Simulation summary

CdZnS2 (space group Pm) (+0.75% biaxial strain in the (001) plane) was studied in GGA-PBEsol, where its m_h* (harmonic average over directions) equals 0.339 m0, its E_strained − E_unstrained equals 0.746 meV atom⁻¹ and its average in-plane normal stress (+ tensile, − compressive) equals 0.884 GPa. Within GGA-PBEsol, rhombohedral B6N5P (space group R3, rhombohedral) (-1.2% biaxial strain in the (0001) plane) is found to have a m_h* (harmonic average over directions) of 0.774 m0, an E_strained − E_unstrained of 5.722 meV atom⁻¹ and an average in-plane normal stress (+ tensile, − compressive) of -11.09 GPa.